First-principles data

HSE06 hybrid DFT gives a N–Mg defect pair (N_O–Mg_Al) in theta-aluminum oxide (minimum-energy configuration at every charge state) (remark: a charge isn't stable at this strain; not checked against measurements) a change in defect formation energy at -2% biaxial strain in the (001) plane for charge state 0 of 696 meV.